Q: What does LC-ωPBE-D3(BJ)/SMD//B3LYP-D4 give for the aqueous cleavage of the Si-O bond of Si(OH)3-OSiH3 (a cluster model of SiO2) by H2PO4⁻ (3 further explicit waters, etchant at 1 mol/L, associative path) (remark: this method missed its lab check; in ωB97M-V/SMD it lies below a neighboring minimum, so is no barrier from that side)?
A: The Gibbs energy ΔG of the Si–O bond-breaking transition state TS3 at 25 °C referenced to infinitely separated reactants is 64.2 kJ/mol.

Task: estimate the LC-ωPBE-D3(BJ)/SMD//B3LYP-D4 result for the aqueous cleavage of the Si-Si bond of SiH3-SiH3 (a cluster model of silicon) by F⁻ (3 further explicit waters, etchant at 1 mol/L, associative path) (remark: this method missed its lab check; no saddle was found, so a constrained structure stands in for it).
Answer: Gibbs free energy of TS3 (Si-O bond formation) relative to the separated reactants at 25 °C 111.0 kJ/mol

Task: estimate the ωB97M-V/C-PCM//B3LYP-D4 result for the aqueous cleavage of the Ga-N bond of Ga(OH)2(H2O)-NHGa(OH)2(H2O) (a cluster model of GaN) by oxalic acid (3 further explicit waters, etchant at 1 mol/L, a path on which the metal first binds the new group) (remark: this method missed its lab check; no saddle was found, so a constrained structure stands in for it; includes the metal's uptake of water; the metal may hold too few waters; forms with a further bridge, which can be much lower, were left out).
Answer: Gibbs energy ΔG of the Ga–N bond-breaking transition state TS3 at 25 °C referenced to infinitely separated reactants 1.0 kJ/mol

Task: estimate the r2SCAN-D4/SMD//B3LYP-D4 result for the aqueous cleavage of the Ti-N bond of Ti(OH)3-NHTi(OH)3 (a cluster model of the oxidised surface of a nitride of Ti) by H2SO4 (3 further explicit waters, etchant at 1 mol/L, its parts already together, a path on which the metal first binds the new group) (remark: this method missed its lab check; no saddle was found, so a constrained structure stands in for it; includes the metal's uptake of water; the metal may hold too few waters; forms with a further bridge, which can be much lower, were left out).
Answer: Gibbs energy ΔG of the Ti–N bond-breaking transition state TS3 at 25 °C referenced to infinitely separated reactants -57.8 kJ/mol

Task: estimate the DLPNO-CCSD(T)/CBS//B3LYP-D4 plus ωB97M-V/SMD solvation result for the aqueous cleavage of the Si-Si bond of SiH2(OH)-SiH2PH2 (a cluster model of phosphorus-doped silicon) by HF2⁻ (3 further explicit waters, etchant at 1 mol/L, associative path) (remark: this method missed its lab check; in ωB97M-V/SMD it lies below a neighboring minimum, so is no barrier from that side).
Answer: Gibbs free energy of TS3 (3 H transfers) relative to the separated reactants at 25 °C 54.9 kJ/mol

Q: What does DLPNO-CCSD(T)/CBS//B3LYP-D4 plus ωB97M-V/SMD solvation give for the aqueous cleavage of the Si-N bond of Si(NH2)2-NH in the ring Si(NH2)2NH(SiH2NH) (a cluster model of silicon nitride) by water (3 further explicit waters, in pure water, associative path) (remark: this method missed its lab check; in ωB97M-V/SMD it lies below a neighboring minimum, so is no barrier from that side)?
A: The ΔG(TS3, Si–N cleavage + H transfer) vs. separated reactants at 25 °C is -12.9 kJ/mol.

Q: What does PBE0-D3(BJ)/SMD//B3LYP-D4 give for the aqueous cleavage of the Si-H bond of SiH(SiH3)2-H (a cluster model of silicon) by OH⁻ (4 further explicit waters, etchant at 1 mol/L, associative path) (remark: this method missed its lab check; in ωB97M-V/SMD it lies below a neighboring minimum, so is no barrier from that side)?
A: The ΔG(separated reactants → H-transfer TS3) at 25 °C is 51.2 kJ/mol.

Q: What does PBE0-D3(BJ)/SMD//B3LYP-D4 give for the aqueous cleavage of the Sn-O bond of Sn(OH)3-OZn(OH)(H2O)2 (a cluster model of an oxide of In, Ga, Zn or Sn, such as IGZO or ITO) by HF with H3O⁺ (3 further explicit waters, etchant at 1 mol/L, its parts already together, a path on which the metal first binds the new group) (remark: this method missed its lab check; in ωB97M-V/SMD it lies below a neighboring minimum, so is no barrier from that side; includes the metal's uptake of water; the metal may hold too few waters; forms with a further bridge, which can be much lower, were left out)?
A: The Gibbs energy ΔG of the Sn–O bond-breaking transition state TS3 at 25 °C referenced to infinitely separated reactants is -135.5 kJ/mol.

Q: What does r2SCAN-D4/SMD//B3LYP-D4 give for the aqueous cleavage of the Si-N bond of Si(SiH3)(NH2)2-NHSiH3 (a cluster model of silicon-rich nitride) by F⁻ (3 further explicit waters, etchant at 1 mol/L, associative path) (remark: this method missed its lab check; the vibrations don't confirm a saddle)?
A: The Gibbs energy ΔG of the Si–N bond-breaking transition state TS3 at 25 °C referenced to infinitely separated reactants is 69.2 kJ/mol.

Q: What does ωB97M-V/SMD//B3LYP-D4 give for the breaking of the Si-O bond of SiF3-OH with H3PO4 as the aqueous etchant (3 further explicit waters, etchant at 1 mol/L, associative path) (remark: this method missed its lab check; in ωB97M-V/SMD it lies below a neighboring minimum, so is no barrier from that side)?
A: The ΔG(separated reactants → H-transfer TS3) at 25 °C is 16.1 kJ/mol.

Task: estimate the LC-ωPBE-D3(BJ)/SMD//B3LYP-D4 result for the aqueous cleavage of the Si-N bond of Si(NH2)2-NH in the ring Si(NH2)2NH(SiH2NH)2 (a cluster model of silicon nitride) by water (3 further explicit waters, in pure water, associative path) (remark: this method missed its lab check; in ωB97M-V/SMD it lies below a neighboring minimum, so is no barrier from that side).
Answer: ΔG(TS3, Si–N cleavage + H transfer) vs. separated reactants at 25 °C 21.6 kJ/mol

Q: What does ωB97M-V/SMD//B3LYP-D4 give for the aqueous cleavage of the Ga-O bond of Ga(OH)2(H2O)-OZn(OH)(H2O)2 (a cluster model of an oxide of In, Ga, Zn or Sn, such as IGZO or ITO) by oxalic acid (3 further explicit waters, etchant at 1 mol/L, a path on which the metal first binds the new group) (remark: this method missed its lab check; in ωB97M-V/SMD it lies below a neighboring minimum, so is no barrier from that side; includes the metal's uptake of water; the metal may hold too few waters; forms with a further bridge, which can be much lower, were left out)?
A: The ΔG(separated reactants → H-transfer TS3) at 25 °C is -39.4 kJ/mol.

Task: estimate the ωB97M-V/C-PCM//B3LYP-D4 result for the aqueous reaction between HF and Ge(OH)3-Cl that breaks the Ge–Cl bond (3 further explicit waters, etchant at 1 mol/L, associative path) (remark: this method missed its lab check; in ωB97M-V/SMD it lies below a neighboring minimum, so is no barrier from that side).
Answer: ΔG(TS3, Ge–Cl cleavage + H transfer) vs. separated reactants at 25 °C 17.7 kJ/mol

Task: estimate the r2SCAN-D4/SMD//B3LYP-D4 result for the H3PO4-assisted Si(NHSiH3)(NH2)2-NHSiH3 + H2O reaction (aqueous Si–N cleavage, silicon nitride cluster model) (3 further explicit waters, etchant at 1 mol/L, associative path) (remark: this method missed its lab check; in ωB97M-V/SMD it lies below a neighboring minimum, so is no barrier from that side).
Answer: Gibbs free energy of TS3 (2 H transfers) relative to the separated reactants at 25 °C -11.6 kJ/mol, Gibbs free energy of the fourth transition state (H transfer) relative to the separated reactants at 25 °C -39.4 kJ/mol and ΔG(TS5) vs. separated reactants (H transfer, 25 °C) -32.4 kJ/mol

Q: What does LC-ωPBE-D3(BJ)/SMD//B3LYP-D4 give for the aqueous cleavage of the Si-F bond of Si(OSiH3)3-F (a cluster model of fluorinated SiO2) by water (3 further explicit waters, in pure water, associative path) (remark: this method missed its lab check; in ωB97M-V/SMD it lies below a neighboring minimum, so is no barrier from that side)?
A: The ΔG(separated reactants → H-transfer TS3) at 25 °C is 50.9 kJ/mol.

Q: What does PBE0-D3(BJ)/SMD//B3LYP-D4 give for the aqueous cleavage of the Si-N bond of Si(NH2)-NH at a corner of the cage Si4(NH)6, whose other corners bear H (a cluster model of silicon nitride) by F⁻ (3 further explicit waters, etchant at 1 mol/L, associative path) (remark: this method missed its lab check; in ωB97M-V/SMD it lies below a neighboring minimum, so is no barrier from that side)?
A: The Gibbs energy ΔG of the Si–N bond-breaking transition state TS3 at 25 °C referenced to infinitely separated reactants is 41.4 kJ/mol.